First-principles data

r2SCAN+rVV10 run on NiPdSb6 (C2/m, No. 12) finished: bulk modulus = 81 GPa
DFT (r2SCAN) run on Ir3Mg2Zr (Cmmm, No. 65) finished: bulk modulus = 176 GPa
the study of adsorption in HSE06+D4 (starting from r2SCAN's structures) run on cubic SZn(100), slab: large finished: adsorption energy of H by HSE06+D4 = 1.80 eV
DFT (r2SCAN) run on Mn16MoRh15Si16 (Cm, No. 8) finished: density = 7.36 g/cm³, energy above competing phases = 27 meV/atom, cohesive energy = 5.12 eV/atom, states at Fermi level = 0.30 per eV per atom
r2SCAN+rVV10 run on Hg3In3Sc2 (Pmmm, No. 47) finished: elongation of the equilibrium shape = 1.01, flatness of the equilibrium shape = 1.008, share of the equilibrium shape on its main form of face = 40 %, mean surface energy of the equilibrium shape = 1.06 J/m², formation energy of a 5 nm particle = -0.206 eV per atom, sphericity of the equilibrium shape = 0.96
DFT (r2SCAN) run on Ti3ZnN (Cmcm), neutral N vacancy, N-rich finished: formation energy = 5.09 eV
the study of a defect (r2SCAN, against HSE06's band edges, with one trapped carrier's self-interaction removed) run on ErO4V (I41/a, No. 88), bromine in an interstitial position (Br_i) finished: defect's formation energy in mid-gap, under the growth that favours it = 6.63 eV, interstitial's formation energy in mid-gap, from its element = 5.55 eV
r2SCAN+rVV10 run on HfPd5(111) (Cmmm, No. 65) finished: surface energy = 2.24 J/m²
r2SCAN+U+rVV10 run on Cu2VO3(AsO4) (Cc), (001) surface (remark: may be polar) finished: surface energy = 0.83 J/m²
DFT (r2SCAN) run on CaNb3O6 (Immm, No. 71) finished: bulk modulus = 184 GPa
DFT (r2SCAN) run on Al4N7Ti12 (P63mc, No. 186), non-spin-polarized finished: density = 4.56 g/cm³, cohesive energy = 5.93 eV/atom, states at Fermi level = 0.397 per eV per atom
RPBE run on Fe5Ga2Si(100) (I4/mmm, No. 139) finished: adsorption energy of O by RPBE = -0.46 eV, adsorption energy of C by RPBE = 1.37 eV, adsorption energy of C less that of O by RPBE = 1.84 eV
hybrid DFT (HSE06) run on CaHfLa2O6 (R-3, No. 148) finished: volume = 14.8 Å³ per atom
RPA, on RPBE's structures run on GeIr(011) (Pnma, No. 62), sites: 1 finished: adsorption energy of H in the RPA = -0.45 eV, adsorption energy of OH in the RPA = -0.31 eV, adsorption energy of H less that of OH in the RPA = -0.14 eV
DFT (r2SCAN) run on ScCoSi (Pnma) finished: formation energy = -0.78 eV per atom
a fit to the RPA's screening (on r2SCAN's bands) run on langasite-type Ga5La3O14Zr finished: inverse range of the screening = 1.40 Å⁻¹
hybrid DFT (HSE06) run on AsCuGeS (R3m, No. 160) finished: calculated least direct gap = 0.45 eV, calculated band gap with spin-orbit coupling = 0.45 eV
DFT (r2SCAN) run on Mg2Ge2As3P (C2) finished: electronic permittivity by r2SCAN = 9.51
DD-RSH-CAM with spin-orbit coupling run on Ag3InF6 (P21/c) finished: calculated excess of the least direct gap over the band gap by DD-RSH-CAM = 0.00 eV
r2SCAN+rVV10 run on Cl3KMg (Pnma, No. 62) finished: formation energy = -2.29 eV per atom
r2SCAN+U+rVV10 run on Ge2I6Mn (P-31m, No. 162) finished: calculated excess of a free layer's least direct gap over its band gap = 0.23 eV, depth of a free layer's highest filled level below the vacuum's = 6.05 eV, step in the vacuum level across a free layer = 0.00 eV, calculated excess of a free layer's band gap over the crystal's = 0.15 eV, net moment of a free layer = 10.9 μB per nm²
DFT (r2SCAN) run on SrAg2GeS4 (I222) finished: volume = 22.6 Å³ per atom
DFT (r2SCAN) run on GePdTb(210) (Pnma, No. 62) finished: work function = 3.87 eV
hybrid DFT (HSE06) run on monoclinic Ag2CO3 finished: net magnetic moment = 0.00 μB per atom